Computed values

Calculations on a Zn atom (bonded to 4 O; to 5 O without the defect; 3.54 Å from the defect) at interstitial H (charge -1; as a hydroxyl; nearest metals Ga at 2.4 Å, Zn at 2.6 Å, Ga at 2.6 Å, In at 2.7 Å and In at 2.9 Å) in a-InGaZnO4 model prepared by cooling at 3 K/ps with r2SCAN meta-GGA (remark: such values missed their lab check; a learned potential made the glass; metals trap two of the electrons, and in HSE06 such forms are almost never as stable as charge +1; includes a lasting rearrangement of the glass) yield a C_Q (e²qQ/h) of ⁶⁷Zn of 18.1 MHz and an electric-field-gradient (EFG) asymmetry η of 0.87.